DFT results

Task: estimate the r2SCAN result for DyAu2In in Fm-3m.
Answer: mean Bader effective charge Q_B of Dy 1.69 e, mean Bader effective charge Q_B of Au -1.06 e and mean Bader effective charge Q_B of In 0.43 e

Q: What does r2SCAN+rVV10 give for Rb3LiPa2Te6 in C2/m?
A: The mean Bader effective charge Q_B of Rb is 0.78 e, the mean Bader effective charge Q_B of Li is 0.91 e, the mean Bader effective charge Q_B of Pa is 1.94 e and the mean Bader effective charge Q_B of Te is -1.19 e.

Task: estimate the r2SCAN result for Sc8CP3Te3 in R-3m.
Answer: mean Bader effective charge Q_B of Sc 1.60 e, mean Bader effective charge Q_B of C -2.40 e, mean Bader effective charge Q_B of P -2.06 e and mean Bader effective charge Q_B of Te -1.41 e

Q: What does r2SCAN give for Mg14AlSb in P-6m2?
A: The mean Bader effective charge Q_B of Al is -3.41 e and the mean Bader effective charge Q_B of Sb is -2.72 e.

Task: estimate the r2SCAN+rVV10 result for Sn4Sb2AsSe in Fmm2.
Answer: mean Bader effective charge Q_B of Sn 0.58 e, mean Bader effective charge Q_B of Sb -0.34 e, mean Bader effective charge Q_B of As -0.79 e and mean Bader effective charge Q_B of Se -0.87 e

Q: What does r2SCAN give for Rh12MnCr3 in P4/mmm?
A: The mean Bader effective charge Q_B of Cr is 1.04 e, the mean Bader effective charge Q_B of Mn is 0.93 e and the mean Bader effective charge Q_B of Rh is -0.34 e.

Task: estimate the r2SCAN result for AuMg4Ba2Ge3 in P-4m2.
Answer: mean Bader effective charge Q_B of Ba 1.23 e, mean Bader effective charge Q_B of Mg 1.50 e, mean Bader effective charge Q_B of Au -1.50 e and mean Bader effective charge Q_B of Ge -2.31 e

Q: What does r2SCAN+rVV10 give for C11H13N5O4 in P2_1?
A: The mean Bader effective charge Q_B of C is 0.74 e, the mean Bader effective charge Q_B of H is 0.23 e, the mean Bader effective charge Q_B of O is -1.14 e and the mean Bader effective charge Q_B of N is -1.30 e.

Q: What does r2SCAN+U+rVV10 give for RbTl2MnBr6 in P1?
A: The mean Bader effective charge Q_B of Rb is 0.85 e, the mean Bader effective charge Q_B of Tl is 0.68 e, the mean Bader effective charge Q_B of Mn is 1.44 e and the mean Bader effective charge Q_B of Br is -0.61 e.

Task: estimate the r2SCAN result for Ti3MgN4 in Cmmm.
Answer: mean Bader effective charge Q_B of Mg 1.72 e, mean Bader effective charge Q_B of Ti 1.92 e and mean Bader effective charge Q_B of N -1.87 e

Q: What does r2SCAN+rVV10 give for SnCs2Po3 in C2/m?
A: The mean Bader effective charge Q_B of Cs is 0.76 e, the mean Bader effective charge Q_B of Sn is 0.54 e and the mean Bader effective charge Q_B of Po is -0.69 e.

Q: What does r2SCAN give for ReMoCs3O8 in R3m?
A: The mean Bader effective charge Q_B of Cs is 0.90 e, the mean Bader effective charge Q_B of Mo is 2.65 e, the mean Bader effective charge Q_B of Re is 2.91 e and the mean Bader effective charge Q_B of O is -1.03 e.

Task: estimate the r2SCAN result for MgNi2Cu in I4/mmm.
Answer: mean Bader effective charge Q_B of Mg 1.58 e, mean Bader effective charge Q_B of Ni -0.59 e and mean Bader effective charge Q_B of Cu -0.40 e

Q: What does r2SCAN give for Cu4In in I4/m?
A: The mean Bader effective charge Q_B of Cu is -0.09 e and the mean Bader effective charge Q_B of In is 0.37 e.

Q: What does r2SCAN+U give for CaMnSe2O8 in I-4m2?
A: The mean Bader effective charge Q_B of Ca is 1.66 e, the mean Bader effective charge Q_B of Mn is 1.67 e, the mean Bader effective charge Q_B of Se is 2.99 e and the mean Bader effective charge Q_B of O is -1.16 e.

Task: estimate the r2SCAN result for Sc6InSi2 in Immm.
Answer: mean Bader effective charge Q_B of Sc 1.12 e, mean Bader effective charge Q_B of In -2.37 e and mean Bader effective charge Q_B of Si -2.16 e